We ran r2SCAN meta-GGA on Zr₆Fe₂N (P2₁/c) and found that its Zr 4d projected DOS at the Fermi level (states/eV per Zr atom) is 0.67, its Fe 3d projected DOS at the Fermi level (states/eV per Fe atom) is 0.61 and its N 2p projected DOS at the Fermi level (states/eV per N atom) is 0.056.
When Li₂PtAl₂ (R3̄m) is calculated with r2SCAN meta-GGA, the density of states at the Fermi level with spin-orbit coupling is 0.25 per eV per atom and the E_coh (SOC) is 3.83 eV atom⁻¹.
We ran r2SCAN meta-GGA on CaVSbO₆ (P3̄1c) and found that its B/G is 2.25, its longitudinal elastic wave velocity (vl) is 6.30 km s⁻¹, its transverse acoustic velocity is 3.33 km s⁻¹, its mean sound speed is 3.72 km s⁻¹, its Debye temperature TD is 476 K and its theoretical minimum κL is 1.3 W/mK.
When V₂RhIr (Cmmm) is calculated with r2SCAN meta-GGA, the formation energy is -0.49 eV atom⁻¹.
When Rb₃K₃HgF₈ (R3̄m) is calculated with r2SCAN meta-GGA, the me* is 0.93 m_e.
When Au₃TaSe₄ (P4̄3m) is calculated with HSE06 hybrid DFT, the theoretical Eg is 1.29 eV.
When SrCaGe₃ (Cmcm) is calculated with r2SCAN meta-GGA, the ε2 at 3 eV excluding the intraband (Drude) term is 13 and the ε2 at 5 eV excluding the intraband (Drude) term is 6.7.
We ran r2SCAN meta-GGA on Mg₂Ru₂Si (P4/mbm) and found that its slope of ln(magnetic moment) vs. ln(volume) is 3.79 and its B is 125 GPa.
When AgCuMnCl₆ (C2/c) is calculated with r2SCAN+U, the DOS at the Fermi level is 0.11 per eV per atom.
We ran r2SCAN meta-GGA on K₂Sn₂Si₂O₇ (P3̄m1) and found that its formation energy is -2.40 eV atom⁻¹.
When EuAg4Sb2 (R-3m) is calculated with r2SCAN meta-GGA, the bare intraband plasma frequency ħω_p is 2.81 eV, the minimum principal-axis bare plasma energy ħω_p,min is 2.70 eV, the lowest plasmon excitation energy is 10.79 eV, the solar absorptivity of the opaque material is 55 %, the daylight transmittance of a 10 nm film is 24 % and the bandwidth of hyperbolic dispersion is 0.00 eV.
We ran r2SCAN meta-GGA on Zr₃Ti (Pmmn) and found that its ε2 at 3 eV excluding the intraband (Drude) term is 15 and its ε2 at 5 eV excluding the intraband (Drude) term is 8.1.
We ran r2SCAN+U on CrSbPoO6 (P-31c) and found that its hole effective mass mh* in the (001) plane is 5.7 m_e and its hole effective mass along c is 5.3 m_e.
When thorium tellurite (P2₁/c) is calculated with r2SCAN meta-GGA, the mean atoms-in-molecules (AIM) charge on Th is 2.90 e, the mean atoms-in-molecules (AIM) charge on Te is 2.38 e and the mean atoms-in-molecules (AIM) charge on O is -1.28 e.
When Nb₂Fe₃Zn (R3̄m) is calculated with r2SCAN meta-GGA, the DOS at the Fermi level is 0.77 per eV per atom.
When La₅Bi₃ (P6₃/mcm) is calculated with r2SCAN+rVV10, the electron occupation of the 6p subshell per bismuth atom is 3.5 and the occupied Bi 6p band center relative to the Fermi level is -2.52 eV.
When YbHg₂ (P6/mmm) is calculated with r2SCAN meta-GGA, the DOS at the Fermi level is 0.73 per eV per atom.
We ran r2SCAN+rVV10 on Au2SiTe3 (Imm2) and found that its product of resistivity and electron mean free path along the least favourable axis is 127 ×10⁻¹⁶ Ω m².
We ran r2SCAN meta-GGA on Sc₄CoRh₃ (P4/mmm) and found that its atomic volume is 16.3 Å^3/atom.
We ran r2SCAN + SOC on ScCo₄Ru (F4̄3m) and found that its mL(Sc) with spins along the a direction is -0.018 μB, its mL(Co) with spins along the a direction is 0.085 μB and its mL(Ru) with spins along the a direction is 0.071 μB.
When ScNi₂Ge₂Si (I4/mmm) is calculated with r2SCAN meta-GGA, the modulus of rigidity (G) is 61.6 GPa, the modulus of elasticity is 160 GPa, the Poisson's ratio σ is 0.30, the crystal density is 6.19 g/cm3, the B is 131 GPa and the universal anisotropy is 0.41.
We ran r2SCAN+rVV10 on HgCd₄Te₅ (R3m) and found that its average atomic basin volume of mercury from Bader analysis is 29.9 Å^3, its average atomic basin volume of cadmium from Bader analysis is 24.6 Å^3 and its average atomic basin volume of tellurium from Bader analysis is 43.6 Å^3.
We ran r2SCAN meta-GGA on Y3NiPd2 (P21/m) and found that its product of resistivity and electron mean free path along the least favourable axis is 25.4 ×10⁻¹⁶ Ω m².
We ran r2SCAN meta-GGA on MoPdPt₄ (C2/m) and found that its ħω_p is 4.44 eV, its root-mean-square Fermi velocity is 3.30 ×10⁵ m/s, its ρλ is 9.12 ×10⁻¹⁶ Ω m², its minimum plasma frequency is 3.86 eV, its largest principal plasma frequency is 5.34 eV and its best-axis ρλ is 6.82 ×10⁻¹⁶ Ω m².